harmonic transition-state theory on r2SCAN+rVV10//rev-vdW-DF2 run on SiCl3N(CH3)2* → SiCl2N(CH3)2* + Cl* on Si/Ti-terminated Ti5Si3(0001) (remark: the same calculation in rev-vdW-DF2 missed its lab check on barriers; run without spin, with rev-vdW-DF2's change with spin added; the program warned about an electronic state; the saddle is mainly another motion than the bond's breaking) finished: log10 of the forward rate constant in s⁻¹ (200 °C) = 13.0, log10 of the forward rate constant in s⁻¹ (300 °C) = 13.1, log10 of the forward rate constant in s⁻¹ (400 °C) = 13.1, log10 of the backward rate constant in s⁻¹ (300 °C, per site at unit coverages) = -22.5, log10 of the reaction probability per collision from the gas (300 °C) = 0.0
RPBE run on tetragonal TiAl (space group P4/mmm), L1_0 phase under (100) equibiaxial tension with the out-of-plane stress relaxed finished: mean in-plane true stress (at 0.8% biaxial strain) = 1.24 GPa, mean in-plane true stress (at 2% biaxial strain) = 2.76 GPa, mean in-plane true stress (at 4% biaxial strain) = 4.97 GPa, mean in-plane true stress (at 6% biaxial strain) = 6.86 GPa, mean in-plane true stress (at 8% biaxial strain) = 8.19 GPa, mean in-plane true stress (at 9% biaxial strain) = 8.49 GPa
LAK on r2SCAN+rVV10 geometries run on 2H-WSe2:Ru (P63/mmc, [Ru] = 6.7×10²⁰ cm⁻³, 4.17% of W sites), bulk layered crystal, periodic neutral dopants, undoped r2SCAN+rVV10 lattice, site symmetry mm2, no SOC (remark: not checked against measurements; another form is close in energy, and other methods may prefer it) finished: calculated mean energy of the second-lowest impurity band in the gap (above the valence band edge) = 1.17 eV, calculated bottom of the second-lowest impurity band in the gap (above the valence band edge) = 1.03 eV, calculated top of the second-lowest impurity band in the gap (above the valence band edge) = 1.25 eV, filling of the second-lowest impurity band in the gap = 0.0 %, share on Ru of the second-lowest impurity band in the gap = 25 %, share on Ru's neighbors of the second-lowest impurity band in the gap = 13 %
HSE06 run on MgZnO2 (space group Pmc21), P on O's site, an ordered alloy, on the 2a site with 2 Mg + 2 Zn neighbours at a mean 1.98 Å finished: distance from the P atom to its nearest neighbour, O (charge +7) = 1.53 Å, displacement of the P atom from the lattice site (charge +7) = 1.73 Å, distance from the P atom to its nearest neighbour, O (charge +5) = 1.61 Å, displacement of the P atom from the lattice site (charge +5) = 1.60 Å, distance from the P atom to its nearest neighbour, O (charge +3) = 1.66 Å, displacement of the P atom from the lattice site (charge +3) = 1.50 Å
transition-state theory with Eckart tunneling on PBE0-D3(BJ)//ωB97X-D3(BJ) run on gas-phase oxidative addition Ru(C2H5)Cp(CO) + HF → RuH(C2H5)CpF(CO) (remark: the same calculation in ωB97M-V missed its lab check on rates; part of the path wasn't followed, so the barrier may be higher; may be far slower at low pressure) finished: log10 of the rate constant in cm³ molecule⁻¹ s⁻¹ (100 °C, high-pressure limit) = -25.0, log10 of the rate constant in cm³ molecule⁻¹ s⁻¹ (200 °C, high-pressure limit) = -22.5, log10 of the rate constant in cm³ molecule⁻¹ s⁻¹ (300 °C, high-pressure limit) = -20.8, log10 of the rate constant in cm³ molecule⁻¹ s⁻¹ (400 °C, high-pressure limit) = -19.6
DD-r2SCAN run on α-quartz SiO2 (space group P3221), P_Si-C_O complex, ground-state configuration in each charge state (remark: the supercell may bias an open shell's anisotropy; not checked against measurements) finished: slope of the formation energy with tensile biaxial strain in the (001) plane (charge +1, Fermi level at the valence band top) = 10 meV/%, slope of the formation energy with tensile strain under uniaxial stress along [100] (charge +1, Fermi level at the valence band top, minimum over orientations) = -18 meV/%, slope of the formation energy with tensile strain under uniaxial stress along [100] (charge +1, Fermi level at the valence band top, maximum over orientations) = 27 meV/%
r2SCAN ΔSCF on r2SCAN+rVV10 geometries run on AlN(0001), with three F for every four top Al atoms, surface Al atom (bonded to 3 N, and to C of the adsorbate; 1.8 Å below the adsorbate-free surface's top heavy atom) beside reacted ZnEt2 (split into C2H5Zn (on F) and C2H5 (on Al)), coverage 1.00 per nm² (remark: its lab check passed, but had no case like this; the slab has an unscreened polarization field; the slab's own field lowers the top's lines by roughly 0.55 eV against the substrate's; its calibration, in a metal, may not carry over; other products may be lower) finished: core-level Al 2p3/2 binding energy (from the vacuum level of the adsorbate-free surface, calibrated to one measured line) = 80.50 eV
LC-ωPBE-D3(BJ)/SMD//B3LYP-D4 with no outer waters run on aqueous conversion of [Bi(C6H6O7)(H2O)5]⁺ (distorted dodecahedral, singlet, ligand bound by 1 alcohol OH and 2 carboxyl O, protonated at carboxyl O and coordinated alcohol O) to [Bi(C6H6O7)(H2O)3]⁺ (pentagonal pyramidal, singlet, ligand bound by 1 alcohol OH and 2 carboxyl O, protonated at carboxyl O and coordinated alcohol O), balanced by liquid water; ligand, in any protonation state: citrate (remark: not checked against measurements) finished: standard Gibbs energy change at 25 °C = -7.8 kJ/mol
r2SCAN+rVV10 run on MoSe2, 5 layers, AbA/CaC/BcB/CaC/AbA stacking, site letters run upward through the stack, cations lowercase and anions uppercase (remark: not checked against measurements) finished: mean electrostatic potential at layer 2's atoms minus layer 1's (from the bottom) = 55.6 mV, electron transfer upward from layer 1 to layer 2 = -1.57 ×10¹² cm⁻², mean electrostatic potential at layer 3's atoms minus layer 2's (from the bottom) = 48.2 mV, electron transfer upward from layer 2 to layer 3 = -1.53 ×10¹² cm⁻², mean electrostatic potential at layer 4's atoms minus layer 3's (from the bottom) = -48.2 mV, electron transfer upward from layer 3 to layer 4 = 1.53 ×10¹² cm⁻²
r²SCAN run on hexagonal VSi2 (space group P6222), S_i defect, H2S/H2 atmosphere at 1 bar per gas, in the absence of compound formation (remark: not checked against measurements) finished: log10 of the solubility in S atoms per host atom (100 °C) = -78.2, log10 of the solubility in S atoms per host atom (400 °C) = -44.8, log10 of the solubility in S atoms per host atom (800 °C) = -29.1
binary-encounter-Bethe (BEB) theory on G0W0 levels//ωB97X-D3(BJ) run on gaseous Sn(NEtMe)3, name: tris(ethylmethylamido)tin (remark: not checked against measurements) finished: electron energy at the peak of the ionization cross section = 70 eV
harmonic transition-state theory on rev-vdW-DF2 run on reaction MoH2(EtCp)2* → MoH2(EtCp)* + (EtCp)* on Mo(110) precovered with 1.7 (EtCp) per nm², supercell area of 1.75 nm² (remark: this method missed its lab check on clean surfaces' barriers; only an estimate, as no saddle converged; may be too fast, as any rise to the separated fragments isn't counted) finished: log10 of the reaction probability per collision from the gas (300 °C, if the layer doesn't block it) = 0.0
LDA run on Hf0.25Zr0.75O2:Ba (Pca2₁, 3.12% cation-site substitution, 1.56% of O sites vacant for charge balance), zero pressure, single Zr24Hf7BaO63 SQS realization, lowest switching path found with all atoms free to move independently, 32 f.u. (remark: not checked against measurements) finished: switching barrier = 49.4 meV per formula unit
HSE06 (partly with r2SCAN force constants) + T-matrix and Boltzmann transport run on baddeleyite-type HfO2, Cu_i defect, charge state +1, free-carrier scattering neglected, defect concentration 1 × 10²⁰ cm⁻³, directionally averaged (remark: the same calculation in r2SCAN missed its lab check on dopants that give free carriers; the defect's scattering is probably a little low; the host's anharmonic force constants fit less well than usual; rough, as an atom is too loosely held to be harmonic) finished: reduction of the lattice thermal conductivity at 300 K = 14 %, added thermal resistivity at 300 K = 13 m K/kW
r2SCAN with semicore states run on amorphous oxide with a metal composition of In:Ga:Zn = 2:1:3, In atom (bonded to 6 O at 2.08 to 2.48 Å), quenched sample no. 6, free of defects (remark: such values missed their lab check, which had only other elements; a learned potential made the glass) finished: quadrupole coupling C_Q of ¹¹⁵In = -216 MHz
rev-vdW-DF2 run on cyclic adsorbate C(CH3)CH2CH2CH2CH on the Si termination of HfSi(210) (lattice constants a > c > b) finished: zero-point energy change on adsorption = 0.01 eV, net Bader charge on the adsorbate = -0.09 e, work function change on adsorption (one adsorbate per 1.07 nm²) = -0.73 eV, highest harmonic wavenumber of the adsorbate = 3063 cm-1
G0W0@ωB97X-D3(BJ)//ωB97X-D3(BJ) run on gaseous PbO, name: lead monoxide finished: binding energy of occupied level 1 (counted from the highest, with levels of like energy grouped) = 9.5 eV
r2SCAN+rVV10 run on unsupported (101) nanosheet comprising 8 cationic layers of orthorhombic Pca21-Hf0.5Zr0.5O2, P_s along c, interleaved Hf and Zr atomic layers, nothing adsorbed (remark: not checked against measurements; includes the effect of the field from its faces' net charge; it may have no barrier to the lower form; only metastable) finished: energy above the lowest structure found for this film = 60 meV per cation
r2SCAN on PBEsol geometries run on cubic Al3Sc (space group Pm-3m), germanium atoms randomly occupying aluminum lattice sites, 8% of Al sites, equivalent to 5.8 per 100 total lattice sites finished: density of states at the Fermi level = 0.33 states/(eV atom)
DD-r2SCAN run on α-GaN, diffusion of interstitial Mo, path: the lowest for long-range travel within one plane, charge +3 (remark: a change of spin could lower the barrier; a doubtful electronic state; not checked against measurements) finished: migration barrier = 2.22 eV, migration volume (positive if pressure raises the barrier) = 3.7 Å³
r2SCAN+rVV10 run on a-GeSe2, reaction Ge-Se + H2 → Ge-H + H-Se of one molecule with one Ge-Se bond, in the product structure for one 2.56 Å bond of the attacked GeSe2 unit, selected for low transition-state energy, the leaving Se bridging 2 Ge at an angle of 111° (remark: a learned potential made the glass; other bonds change too) finished: Bader charge of the attacked Ge = 0.68 e, Bader charge of the leaving Se = -0.16 e, Bader charge of the molecule's attacking H = -0.37 e, Bader charge of the transferred H = -0.02 e
PBEsol on HSE06 geometries run on wurtzite ZnO (space group P63mc), Sn_Zn-Cu_Zn complex, charge +2, spin 1/2, about C1 symmetry, nucleus: Cu with 4 O at 1.89 to 2.30 Å, part of the defect and with the most spin (remark: transition-metal guests' couplings missed their lab check; the orbital term is left out, and may be large) finished: axial ⁶³Cu hyperfine coupling b (A∥ = a + 2b) = -196 MHz
rev-vdW-DF2 run on 4L-WS2 in the AbA/CaC/BcB/CbC configuration, site letters run upward through the stack, cations lowercase and anions uppercase (remark: not checked against measurements; this method probably binds layers somewhat too strongly) finished: interlayer binding energy (per interface) = 22.61 meV/Å²
CCSD(T)//ωB97X-D3(BJ) run on gas-phase dissociation IrCp(NH3) → Ir(NH3) + Cp (remark: not checked against measurements) finished: bond dissociation energy at 0 K = 3.61 eV